Simulation summary

1. InGeSe3 (space group R-3): GW (G₀W₀@HSE06) computed bandgap 1.74 eV
2. La2NiSnO6 (space group P21/c, no. 14): DFT-r2SCAN maximum on-site magnetic moment 1.65 μ_B, magnetization 0.00 T, energy gain of the FM state over the most stable alternative spin configuration -7 meV per magnetic atom
3. InAl2P3 (space group Cc): DD-RSH-CAM with spin-orbit coupling computed energy by which the lowest direct gap exceeds the band gap with the DD-RSH-CAM functional 0.21 eV
4. AgCu2SbS4 (space group I-42m, no. 121): DFT-r2SCAN density ρ 4.83 g cm⁻³, ΔE vs. competing phases 18 meV per atom, cohesion energy 3.39 eV/atom
5. (110)-oriented Ga2SiTe surface (space group I-42d, no. 122): DFT-r2SCAN ionization potential (IP) 4.97 eV
6. Ba3AlSb3 (space group Cmce): DFT-r2SCAN volume per atom 39.2 Å³/atom
7. (101)-oriented Th3B2N3 surface (space group Cmmm, no. 65): r2SCAN+rVV10 specific surface energy 1.71 J/m2
8. B2 iron monosilicide: DFT-r2SCAN (remark: not an altermagnet) maximum spin polarization of the current over all directions 0.00 %, maximum altermagnetic spin splitting 0.00 eV, average altermagnetic spin splitting 0.000 eV
9. BaMgSi (space group P4/nmm): DFT-r2SCAN αV/3 at 300 K (r2SCAN, full QHA) 16.4 ×10⁻⁶ K⁻¹, percentage of the positive CTE contribution offset by negative-Grüneisen modes at 300 K (r2SCAN) 0.00 %, lowest principal thermal expansivity at 300 K from r²SCAN 13.4 ×10⁻⁶ K⁻¹, maximum directional CTE α_max (r2SCAN, 300 K) 16.4 ×10⁻⁶ K⁻¹
10. Sm2MnTiO6 (space group P21/c, no. 14): r2SCAN+U (remark: not an altermagnet) maximum spin polarization of the current over all directions 0.00 %, maximum altermagnetic spin splitting 0.00 eV, average altermagnetic spin splitting 0.000 eV
11. Sr2CrSbO6 (space group C2/m), (11-2) surface: r2SCAN+U ionization potential (IP) 3.89 eV
12. Sr2CoGe2O7 (space group C2/c, no. 15): r2SCAN+U computed bandgap 2.59 eV
13. BaLa2Y2O7 (space group P42/mnm, no. 136): DFT-HSE06 computed bandgap 5.22 eV
14. layered perovskite Na2La2Ti3O10: DFT-HSE06 computed bandgap 3.66 eV [observed: band gap 3.5 eV (powder)]
15. Cs2PaF7 (space group C2/c, no. 15): DFT-HSE06 computed bandgap 6.28 eV
16. (130)-oriented Ti3AsN surface (space group Cmcm, no. 63): DFT-r2SCAN specific surface energy 1.37 J/m2
17. (151)-oriented MoGa2 surface (space group Cmcm, no. 63): r2SCAN+rVV10 work function φ 4.55 eV
18. Mg4VO5 (space group I4/m): DFT (HSE06) bandgap of the HSE06 calculation used as input to G0W0 3.24 eV
19. sodium oxide (Na2O) (space group Fm-3m, no. 225): diffusion Monte Carlo on cohesion (with LDA's fixed nodes) diffusion Monte Carlo cohesive energy 3.02 eV/atom [observed: cohesive energy 210 kcal/mol (298 K)]
20. YCuSn2 (space group P4/nmm, no. 129): DFT-r2SCAN net magnetic moment μ 0.00 μB per atom
21. ScFe6Sn6 (space group P6/mmm): DFT-r2SCAN B0 107 GPa
22. Fe9ZnGe2 (space group I4/mmm, no. 139): DFT-r2SCAN density ρ 8.16 g cm⁻³, ΔE vs. competing phases 51 meV per atom, cohesion energy 4.28 eV/atom, Fermi-level density of states 0.50 per eV per atom
23. L21 Co2VSi: DFT-r2SCAN B0 242 GPa
24. Ti2NbSi (space group P42/n, no. 86): DFT-r2SCAN density ρ 5.50 g cm⁻³, ΔE vs. competing phases -3 meV per atom, cohesion energy 5.66 eV/atom, Fermi-level density of states 0.78 per eV per atom